Calculated properties

TaMo [Pm-3m], (210) face; r²SCAN+rVV10; γ_surf: 3.60 J/m²
Tl2PbSb [Pbcm]; r²SCAN+rVV10; mean atomic volume: 30.9 Å³ per atom
Y5Tl2Te2 [Cmce]; DFT (r2SCAN); maximum on-site magnetic moment: 0.32 μB; saturation magnetisation μ_0M_s: 0.14 T; abs(P(EF)): 95 %; E(lowest non-FM order) − E(FM): 18 meV per magnetic atom
Tm7Ta8MoC16 [P-1]; DFT (r2SCAN); shear modulus of elasticity: 184 GPa; Young's modulus E: 441 GPa